With GGA-PBEsol, we obtain for the (110) surface of TlAuI6 [C2/m] (12.9 Å film) a γ_surf of 0.1 J/m². With GAM, we obtain for a (100)-oriented BaCdBiF surface [P4/nmm] (t_film = 9.3 Å) (remark: doubtful: it includes the strain energy of another functional's geometry) a γ_surf of 0.3 J/m². Calculations on a (100)-oriented YPd₅Al₂ surface [I4/mmm] (t_film = 4.1 Å) with BEEF-vdW (remark: doubtful: it includes the strain energy of another functional's geometry) yield a γ_surf of 1.4 J/m². Calculations on the (010) surface of Ta5Ru [Cmmm] (13.7 Å film) with r²SCAN yield a γ_surf of 2.8 J/m².